RbNaS (space group P4/nmm), holes
functional: HSE06 + SOC
Seebeck coefficient at room temperature and a carrier concentration of 1e+18 cm⁻³: 608 μV/K
Seebeck coefficient at room temperature and a carrier concentration of 1e+19 cm⁻³: 411 μV/K
Seebeck coefficient at room temperature and a carrier concentration of 1e+20 cm⁻³: 230 μV/K
Seebeck coefficient at room temperature and a carrier concentration of 1e+21 cm⁻³: 95 μV/K

Zn2Sr2O2TeS (space group P3m1), T/K = 300
functional: r2SCAN
median heat-carrier speed in the most thermally conductive direction: 1.5 km s⁻¹
median τ of heat-carrying phonons along the κ_max direction: 9.1 ps

VSrO3 (space group P-1), T/K = 300
functional: r²SCAN+U
upper cut-off frequency enclosing 50% of the integrated spectral thermal conductivity κ(ω) for 100 nm grains: 76 cm-1
upper cut-off frequency enclosing 90% of the integrated spectral thermal conductivity κ(ω) for 100 nm grains: 519 cm-1

UCs2O2Br4 (space group P2_1/c)
functional: r²SCAN and r²SCAN+rVV10
ωLO,max: 933 cm-1